Calculated properties

[r2SCAN meta-GGA] KTlCl2 (P4/mmm), neutral Cl vacancy, 32-atom cell, from the pure elements: energy of formation = 4.06 eV
[SevenNet-0 (machine-learned potential)] MoSn2 (I4/mcm, #140), neutral Mo vacancy, supercell size: 24 atoms, chemical potential limit: Mo-rich: energy of formation = 0.41 eV
[DFT (PBEsol)] Ga2AlP2As (Pmm2, #25), neutral interstitial O, 24-atom cell, μi = μi(pure element): energy of formation = -1.40 eV
[PET-OMat-S (machine-learned potential)] ScHf2Ir9 (P4/mmm), neutral Ir vacancy (site 1 of 4), 24-atom cell, from the pure elements: energy of formation = 2.37 eV
[r2SCAN meta-GGA] Sr3Mg2 (P4/mmm, #123), neutral Sr vacancy (site 4 of 4), supercell size: 40 atoms, chemical potential limit: Mg-rich: energy of formation = 1.43 eV
[rVV10] MgSn2O3 (Pmmn, #59), neutral antisite Mg on the Sn sublattice, 24-atom cell, μi = μi(pure element): energy of formation = -2.00 eV
[SevenNet-l3i5 (machine-learned potential)] ordered Cd0.625Zn0.375Se (P3m1, #156), neutral Se vacancy (site 3 of 8), 48-atom cell, μi = μi(pure element): energy of formation = 2.83 eV
[r²SCAN-L] CdHg3Zn3Te7 (R3m, #160), neutral antisite Hg on the Zn sublattice (site 3 of 3), 42-atom cell, μi = μi(pure element) (remark: doubtful: it includes the strain energy of another functional's geometry): energy of formation = 0.77 eV
[r2SCAN meta-GGA] TiMo2Al2 (P4/mbm), neutral Al vacancy, 30-atom cell, from the pure elements: energy of formation = 3.21 eV
[HSE06 hybrid DFT] K2NbRuO6 (Fm-3m, #225), neutral interstitial C, 30-atom cell, μi = μi(pure element) (remark: doubtful: it includes the strain energy of another functional's geometry): energy of formation = 0.65 eV
[r2SCAN meta-GGA] Zr2B (R3m, #160), neutral Zr vacancy (site 2 of 4), supercell size: 24 atoms, chemical potential limit: Zr-rich: energy of formation = 4.08 eV
[SevenNet-0 (machine-learned potential)] MoRu7Co2 (Cm, #8), neutral Co vacancy (site 1 of 2), 30-atom cell, μi = μi(pure element): energy of formation = 1.41 eV
[DFT (PBEsol)] MgScAu2Si2 (P-6m2, #187), neutral Si vacancy, 24-atom cell, μi = μi(pure element): energy of formation = 2.00 eV
[HSE06 hybrid DFT] BaLa2FeS5 (I4/mcm, #140), neutral Ba vacancy, 36-atom cell, μi = μi(pure element) (remark: doubtful: it includes the strain energy of another functional's geometry): energy of formation = 6.00 eV
[OFR2] Ta2Ru3 (I4/mmm, #139), neutral Ta vacancy, supercell size: 25 atoms, chemical potential limit: Ru-rich (remark: doubtful: it includes the strain energy of another functional's geometry): energy of formation = 2.53 eV
[PET-OMat-S (machine-learned potential)] Pd3NiSi4 (Pm, #6), neutral Pd vacancy (site 3 of 3), 32-atom cell, μi = μi(pure element): energy of formation = 1.93 eV
[HSE06 hybrid DFT] SrLaTeSe (R3m), neutral Se vacancy, 28-atom cell, from the pure elements (remark: doubtful: it includes the strain energy of another functional's geometry): energy of formation = 4.81 eV
[BEEF-vdW] SnZnO2 (P-1, #2), neutral Zn vacancy (site 1 of 2), 32-atom cell, μi = μi(pure element) (remark: doubtful: it includes the strain energy of another functional's geometry): energy of formation = 2.08 eV
[DFT (PBEsol)] Hf2Zr3Sb3 (P63/mcm, #193), neutral Zr vacancy, 32-atom cell, μi = μi(pure element): energy of formation = 1.26 eV
[r2SCAN meta-GGA] ZnWF6 (R-3, #148), neutral Zn vacancy, 32-atom cell, μi = μi(pure element) (remark: doubtful): energy of formation = -1.64 eV
[r2SCAN meta-GGA] Hf3Nb3TiC7 (Cm, #8), neutral antisite Nb on the Hf sublattice (site 3 of 3), 42-atom cell, μi = μi(pure element): energy of formation = 0.86 eV
[DFT (PBEsol)] Pt2Ni6Ge3Si5 (Pm, #6), neutral Si vacancy (site 4 of 5), 32-atom cell, μi = μi(pure element): energy of formation = 2.27 eV
[r2SCAN meta-GGA] RbKPb2As2 (P3m1, #156), neutral interstitial Li, 24-atom cell, μi = μi(pure element) (remark: doubtful): energy of formation = 0.20 eV
[r²SCAN+rVV10] SrAuO2 (C2/m, #12), neutral O vacancy (4-fold site), 24-atom cell, μi = μi(pure element) (remark: doubtful: it includes the strain energy of another functional's geometry): energy of formation = 2.20 eV